compound & space group & case & functional & result & measured \\
\hline
CeMnSi & P4/nmm & - & r2SCAN meta-GGA & maximum magnetic moment on an individual atom 3.60 Bohr magnetons; magnetisation μ$_{0M}$ 0.00 T; magnitude of the spin polarisation P at the Fermi energy 0.00 % & - \\
Tl4ZrS4 & P-1 & - & HSE06 hybrid DFT & computed minimum direct energy gap 2.13 eV & - \\
GdSn$_2$(131) & Cmcm & - & RPBE & RPBE adsorption energy of N -0.91 eV & - \\
ScCrTeO6 & P321 & neutral O vacancy, O-rich & r2SCAN+U & formation enthalpy 3.75 eV & - \\
Ag2CdSiSe3S & Cm & (11-2) surface & r2SCAN+rVV10 & γ$_{surf}$ 0.49 J/m^2 & - \\
Zr$_8$C$_3$N$_2$(111) & C2/m & - & r2SCAN+rVV10 & work function Φ 3.31 eV & - \\
HfTiInN & P-3m1 & - & r2SCAN+rVV10 & bulk modulus K 156 GPa & - \\
CaGa$_4$ & I4/mmm & - & r2SCAN+rVV10 & mean specific surface energy of the Wulff polyhedron 0.817 J/m^2; largest {hkl} Wulff area fraction 60 %; flatness of the Wulff construction 1; elongation of the crystal's equilibrium form 1.17; ECS sphericity 0.94; formation energy of a 5 nm nanoparticle -0.302 eV per atom & - \\
BaAgTeF & P4/nmm & (101) surface & r2SCAN+rVV10 & γ$_{surf}$ 0.63 J/m^2 & - \\
Zr2TaC2 & C2/c & - & DFT (PBEsol) & formation energy from the elements -0.77 eV per atom & - \\
Sb$_2$O$_5$(11$\bar{1}$) & C2/c & - & r2SCAN meta-GGA & γ$_{surf}$ 1.26 J/m^2 & - \\
Nb$_4$CuSi & P4/mcc & - & DFT (PBEsol) & ρ$_{calc}$ 8.10 g cm⁻³; decomposition energy (negative if stable) 59 meV atom⁻¹; D(E$_F$) 0.90 per eV per atom & - \\
AgCuCdSiSe$_4$ & Pc & neutral vacant copper site & r2SCAN meta-GGA & total magnetic moment difference (cell with one vacancy minus perfect cell) 0.00 Bohr magnetons & - \\
Hf$_3$C$_2$Sb & P6$_3$/mmc & - & r2SCAN meta-GGA & γ (most stable face and termination, C-rich limit) 0.13 J/m^2; work function of the most stable termination of the lowest-energy surface in the C-rich limit 4.81 eV & - \\
Nb$_6$FeRh & Pm$\bar{3}$ & neutral vacant iron site & r2SCAN+rVV10 & total magnetic moment difference (cell with one vacancy minus perfect cell) 1.58 Bohr magnetons & - \\
Y2W3O12 & C2/c & - & r2SCAN meta-GGA & net spin moment 0.00 μB/atom & - \\
Zr$_4$PtAl(310) & I422 & - & r2SCAN meta-GGA & work function Φ 3.84 eV & - \\
ordered MgTe$_{0.25}$Se$_{0.75}$ & Pmn2$_1$ & - & HSEsol & computed bandgap 3.38 eV & - \\
SrIrO$_4$ & C2/c & - & r2SCAN meta-GGA & ρ$_{calc}$ 6.32 g cm⁻³; decomposition energy (negative if stable) 22 meV atom⁻¹; cohesive energy 5.00 eV per atom & - \\
brezinaite (Cr3S4) & C2/m & - & r2SCAN meta-GGA & formation energy from the elements -1.02 eV per atom & formation enthalpy = -599.2 kJ/mol (brezinaite, 298.15 K) \\
ScCu$_4$Ag & F$\bar{4}$3m & - & r2SCAN meta-GGA & ρ$_{calc}$ 8.13 g cm⁻³; decomposition energy (negative if stable) -44 meV atom⁻¹; cohesive energy 3.95 eV per atom; D(E$_F$) 0.59 per eV per atom & - \\
ZnAlSbS(11$\bar{2}$0) & R3m & - & r2SCAN meta-GGA & γ$_{surf}$ 0.36 J/m^2 & - \\
Ga$_2$Ti$_5$N$_3$ & R$\bar{3}$m & - & r2SCAN meta-GGA & formation energy from the elements -1.45 eV per atom & - \\
Sb$_2$O(SO$_4$)$_2$ & P4$_1$2$_1$2 & - & HSE06 hybrid DFT & computed minimum direct energy gap 5.86 eV & - \\